Simulation summary

[DFT-r2SCAN] copper aluminium disulphide in Pmc21: density = 3.50 g/cm3, ΔE vs. competing phases = 13 meV per atom, cohesive energy = 4.31 eV/atom; vs experiment: CuAlS2 (chalcopyrite, I-42d): density = 3.47 g/cm³
[DFT-r2SCAN] Mo7C2 in Cmc21: density = 9.44 g/cm3, ΔE vs. competing phases = 87 meV per atom, cohesive energy = 6.07 eV/atom, D(E_F) = 0.48 per eV per atom
[DFT-PBEsol] Fe2BNS2 in Pma2: net spin moment = 0.00 Bohr magnetons per atom
[r2SCAN+rVV10] GaNbSbO5 in P21/c: density = 5.80 g/cm3, ΔE vs. competing phases = 137 meV per atom, cohesive energy = 5.50 eV/atom
[DFT-r2SCAN] Fe4Rh3Pd in Im-3m: density = 9.76 g/cm3, cohesive energy = 5.06 eV/atom, D(E_F) = 0.832 per eV per atom
[DFT-r2SCAN] SnSi3 in R-3m: net spin moment = 0.00 Bohr magnetons per atom
[DFT-r2SCAN] CrRu3(10-10) surface in P63/mmc: work function Φ = 4.56 eV
[DFT-r2SCAN] lithium aluminium chloride in I-4: density = 1.81 g/cm3, ΔE vs. competing phases = -30 meV per atom, cohesive energy = 3.63 eV/atom
[r2SCAN+U+rVV10] Cu3Cr2F17 in P2/c: enthalpy of formation = -2.09 eV/atom
[the RPA on the spins' coupling (on r2SCAN+U's orbitals)] Fe12Si2O21(OH)2 in C2: E_AFM − E_FM (RPA) = -217 meV per magnetic atom
[an independent-particle absorption spectrum (r2SCAN, shifted to HSE06's gap)] C42H22O2N6S8 in P-1, gap: HSE06, wavelength: 589, thickness: 500: computed optical absorption edge minus bandgap = 0.38 eV, refractive index at 589 nm = 2.38, Δn at 589 nm = 1.357
[r2SCAN+rVV10] ScGe3As5 in P3m1: atomic volume = 22.7 Å³ per atom
[r2SCAN+U] vanadium(IV) oxide(M): enthalpy of formation = -2.46 eV/atom; vs experiment: formation enthalpy = -342 kcal/mol for V2O4 (298 K)
[r2SCAN+rVV10] 1T-HfS2 in P-3m1, no spin: atomic volume = 22.4 Å³ per atom
[DFT-r2SCAN] IrCu2Ag in P4mm: density = 13.09 g/cm3, ΔE vs. competing phases = 34 meV per atom, cohesive energy = 4.41 eV/atom, D(E_F) = 0.43 per eV per atom
[r2SCAN+U] TiO in Pm-3m: maximum magnetic moment on an individual atom = 0.59 Bohr magnetons, magnetization = 0.10 T, absolute spin polarisation at the Fermi level = 1 %, min(E_non-FM) − E_FM = -5 meV per magnetic atom
[r2SCAN+rVV10] Fr3RbPt2BiSb3 in Pm: atomic volume = 39.1 Å³ per atom
[DFT-r2SCAN] yttrium tetraboride in P4/mbm, metal: Al, role: anode: Al storage capacity down to 0.05 V = 0 mAh/g
[DFT-r2SCAN] Li2Mn2GeO5(010) surface in Cm: surface energy = 0.81 J m⁻²
[DFT-r2SCAN] MnPd4Te in I4/mmm: atomic volume = 18.0 Å³ per atom
[DFT-r2SCAN] ScPdAuGa(211) surface in F-43m: surface energy = 1.28 J m⁻²
[DFT-r2SCAN] Ti2MoFe4Sn(103) surface in P4/mmm: surface energy = 2.23 J m⁻²
[DFT-r2SCAN] Y2RuO6 in C2/c: enthalpy of formation = -2.61 eV/atom
[DFT-r2SCAN] LiNbRu2(110) surface in Fm-3m: surface energy = 2.18 J m⁻²